Simulation summary

According to r²SCAN+rVV10, a slab model of the tetragonal Hf0.5Zr0.5O2 (112) surface (P42/nmc, free-standing, 8 cation layers) (indexed on a 3.6 × 3.6 × 5.2 Å cell, Hf and Zr in alternate planes, with 1 HCl taken up on each face per 37 Å² cell) (remark: not checked against measurements; it may have no barrier to the lower form; only metastable) has a surface stress fxx (x along the 5.06 Å cell edge, tensile > 0) of -1.56 N/m, a diagonal component of the surface stress tensor perpendicular to the 5.06 Å lattice vector (tension taken as positive) of 2.16 N/m and a magnitude of the shear component of the surface stress along the 5.06 Å axis of 0.64 N/m.